We ran r²SCAN on SrB4S7 in Pmn21 and found that its highest linear electro-optical (Pockels) coefficient is 1.88 pm/V, its (n³r)_max is 27.7 pm/V and its max. EO figure of merit n³r/ε_r (ε_r parallel to the field) is 2.47 pm/V.

We ran r²SCAN on rhombohedral CaY₂ZrO₆ in R3, #146 and found that its highest linear electro-optical (Pockels) coefficient is 1.71 pm/V, its (n³r)_max is 13.3 pm/V and its max. EO figure of merit n³r/ε_r (ε_r parallel to the field) is 0.89 pm/V.

When Zn(IO3)2 in P21 is calculated with r²SCAN, the highest linear electro-optical (Pockels) coefficient is 9.04 pm/V, the (n³r)_max is 65.4 pm/V and the max. EO figure of merit n³r/ε_r (ε_r parallel to the field) is 8.80 pm/V.

We ran r²SCAN on β-NaFeO2-type lithium thiogallate and found that its highest linear electro-optical (Pockels) coefficient is 1.38 pm/V, its (n³r)_max is 13.7 pm/V and its max. EO figure of merit n³r/ε_r (ε_r parallel to the field) is 1.82 pm/V.

We ran r²SCAN on trigonal BaCu₂GeS₄ in P3₁21, #152 and found that its highest linear electro-optical (Pockels) coefficient is 0.66 pm/V, its (n³r)_max is 12.3 pm/V and its max. EO figure of merit n³r/ε_r (ε_r parallel to the field) is 1.19 pm/V.

We ran r²SCAN on rhombohedral CaBi₂PdO₆ in R3, #146 and found that its highest linear electro-optical (Pockels) coefficient is 18.6 pm/V, its (n³r)_max is 328 pm/V and its max. EO figure of merit n³r/ε_r (ε_r parallel to the field) is 8.57 pm/V.

When monoclinic C₈H₄O₄Sn in C2, #5 is calculated with r²SCAN and r²SCAN+rVV10, the highest linear electro-optical (Pockels) coefficient is 3.65 pm/V, the (n³r)_max is 21.7 pm/V and the max. EO figure of merit n³r/ε_r (ε_r parallel to the field) is 3.10 pm/V.

We ran r²SCAN on AuGaS2 in Cc and found that its highest linear electro-optical (Pockels) coefficient is 3.08 pm/V, its (n³r)_max is 55.7 pm/V and its max. EO figure of merit n³r/ε_r (ε_r parallel to the field) is 6.22 pm/V.

When orthorhombic Ba₂MgAsP in Cmc2₁, #36 is calculated with r²SCAN and r²SCAN+rVV10, the highest linear electro-optical (Pockels) coefficient is 4.49 pm/V, the (n³r)_max is 103 pm/V and the max. EO figure of merit n³r/ε_r (ε_r parallel to the field) is 6.67 pm/V.

When monoclinic CaSbF₅ in Cc, #9 is calculated with r²SCAN, the highest linear electro-optical (Pockels) coefficient is 3.75 pm/V, the (n³r)_max is 13.2 pm/V and the max. EO figure of merit n³r/ε_r (ε_r parallel to the field) is 1.69 pm/V.

When monoclinic Cu₃TaTeSe₂S in Cm, #8 is calculated with r²SCAN, the highest linear electro-optical (Pockels) coefficient is 1.43 pm/V, the (n³r)_max is 26.8 pm/V and the max. EO figure of merit n³r/ε_r (ε_r parallel to the field) is 3.68 pm/V.

When orthorhombic LaGaOSe₂ in Pca2₁, #29 is calculated with r²SCAN, the highest linear electro-optical (Pockels) coefficient is 1.57 pm/V, the (n³r)_max is 25.0 pm/V and the max. EO figure of merit n³r/ε_r (ε_r parallel to the field) is 1.49 pm/V.

We ran r²SCAN and r²SCAN+rVV10 on hexagonal BaBr2 in P-62m and found that its highest linear electro-optical (Pockels) coefficient is 0.41 pm/V, its (n³r)_max is 2.76 pm/V and its max. EO figure of merit n³r/ε_r (ε_r parallel to the field) is 0.30 pm/V.

We ran r²SCAN on orthorhombic Ca₃Ga₄O₉ in Cmm2, #35 and found that its highest linear electro-optical (Pockels) coefficient is 1.01 pm/V, its (n³r)_max is 5.98 pm/V and its max. EO figure of merit n³r/ε_r (ε_r parallel to the field) is 0.73 pm/V.

We ran r²SCAN and r²SCAN+rVV10 on hexagonal La₃CuSnSe₇ in P6₃, #173 and found that its highest linear electro-optical (Pockels) coefficient is 1.22 pm/V, its (n³r)_max is 28.1 pm/V and its max. EO figure of merit n³r/ε_r (ε_r parallel to the field) is 1.80 pm/V.

When Mg2CdTeSe2 in Cmc21 is calculated with r²SCAN and r²SCAN+rVV10, the highest linear electro-optical (Pockels) coefficient is 1.52 pm/V, the (n³r)_max is 18.2 pm/V and the max. EO figure of merit n³r/ε_r (ε_r parallel to the field) is 2.20 pm/V.

When orthorhombic niobium oxytrifluoride in P2₁2₁2₁, #19 is calculated with r²SCAN, the highest linear electro-optical (Pockels) coefficient is 2.57 pm/V, the (n³r)_max is 14.2 pm/V and the max. EO figure of merit n³r/ε_r (ε_r parallel to the field) is 1.15 pm/V.

We ran r²SCAN and r²SCAN+rVV10 on AlSbSe3 in Cmc21 and found that its highest linear electro-optical (Pockels) coefficient is 6.06 pm/V, its (n³r)_max is 125 pm/V and its max. EO figure of merit n³r/ε_r (ε_r parallel to the field) is 11.7 pm/V.

When NaAlO2 in Pna21 is calculated with r²SCAN, the highest linear electro-optical (Pockels) coefficient is 1.35 pm/V, the (n³r)_max is 5.37 pm/V and the max. EO figure of merit n³r/ε_r (ε_r parallel to the field) is 0.87 pm/V.

When monoclinic BaSn₂O₂(OH)₂ in P2₁/m, #11 is calculated with r²SCAN+rVV10, the highest linear electro-optical (Pockels) coefficient is 0.00 pm/V, the (n³r)_max is 0.00 pm/V and the max. EO figure of merit n³r/ε_r (ε_r parallel to the field) is 0.00 pm/V.

When rhombohedral BiAlO3 in R3c is calculated with r²SCAN, the highest linear electro-optical (Pockels) coefficient is 21.1 pm/V, the (n³r)_max is 265 pm/V and the max. EO figure of merit n³r/ε_r (ε_r parallel to the field) is 6.43 pm/V.

When tetragonal ordered Hf₀.₈₇₅Zr₀.₁₂₅O₂ in I-4m2, #119 is calculated with r²SCAN, the highest linear electro-optical (Pockels) coefficient is 0.22 pm/V, the (n³r)_max is 2.30 pm/V and the max. EO figure of merit n³r/ε_r (ε_r parallel to the field) is 0.11 pm/V.

We ran r²SCAN on Ba4In6O13 in Iba2 and found that its highest linear electro-optical (Pockels) coefficient is 1.59 pm/V, its (n³r)_max is 15.0 pm/V and its max. EO figure of merit n³r/ε_r (ε_r parallel to the field) is 0.91 pm/V.

When monoclinic Cd₂ZnTe₃ in Cc, #9 is calculated with r²SCAN and r²SCAN+rVV10, the highest linear electro-optical (Pockels) coefficient is 5.66 pm/V, the (n³r)_max is 120 pm/V and the max. EO figure of merit n³r/ε_r (ε_r parallel to the field) is 11.4 pm/V.

When monoclinic BaBi₂Ga₂O₇ in C2, #5 is calculated with r²SCAN, the highest linear electro-optical (Pockels) coefficient is 3.51 pm/V, the (n³r)_max is 26.7 pm/V and the max. EO figure of merit n³r/ε_r (ε_r parallel to the field) is 2.53 pm/V.

When monoclinic PZT 80/20 in Cm, #8 is calculated with r²SCAN, the highest linear electro-optical (Pockels) coefficient is 11.8 pm/V, the (n³r)_max is 148 pm/V and the max. EO figure of merit n³r/ε_r (ε_r parallel to the field) is 5.78 pm/V.

We ran r²SCAN on tetragonal Ga₂GeS in I-42d, #122 and found that its highest linear electro-optical (Pockels) coefficient is 4.10 pm/V, its (n³r)_max is 150 pm/V and its max. EO figure of merit n³r/ε_r (ε_r parallel to the field) is 9.75 pm/V.

We ran r²SCAN on orthorhombic strontium dialuminate in Pmn2₁, #31 and found that its highest linear electro-optical (Pockels) coefficient is 4.18 pm/V, its (n³r)_max is 18.3 pm/V and its max. EO figure of merit n³r/ε_r (ε_r parallel to the field) is 1.66 pm/V.

When α-tin selenide in Pnma, #62 is calculated with r²SCAN+rVV10, the highest linear electro-optical (Pockels) coefficient is 0.00 pm/V, the (n³r)_max is 0.00 pm/V and the max. EO figure of merit n³r/ε_r (ε_r parallel to the field) is 0.00 pm/V.

When cubic ordered Mg₀.₇₅Zn₀.₂₅O in P-43m, #215 is calculated with r²SCAN, the highest linear electro-optical (Pockels) coefficient is 1.99 pm/V, the (n³r)_max is 11.0 pm/V, the max. EO figure of merit n³r/ε_r (ε_r parallel to the field) is 1.75 pm/V and the refractive index n is 1.767.

We ran r²SCAN and r²SCAN+U on hexagonal Zn₂Mo₃O₈ in P6₃mc, #186 and found that its highest linear electro-optical (Pockels) coefficient is 3.93 pm/V, its (n³r)_max is 55.5 pm/V and its max. EO figure of merit n³r/ε_r (ε_r parallel to the field) is 4.68 pm/V.

We ran r²SCAN on Cu2B2SeS3 in C2 and found that its highest linear electro-optical (Pockels) coefficient is 0.92 pm/V, its (n³r)_max is 20.7 pm/V and its max. EO figure of merit n³r/ε_r (ε_r parallel to the field) is 2.25 pm/V.